[PBE0-D3(BJ)//ωB97X-D3(BJ)] the gas-phase dissociative electron attachment e⁻ + MoO2(acac)2 → MoO(acac)2 + O⁻, acac: acetylacetonato (remark: not checked against measurements): thermochemical threshold energy at 0 K = 3.88 eV
[ωB97M-V//ωB97X-D3(BJ)] the gas-phase dissociative ionization e⁻ + GeS → Ge⁺ + S + 2 e⁻ (remark: not checked against measurements): thermochemical threshold energy at 0 K = 13.23 eV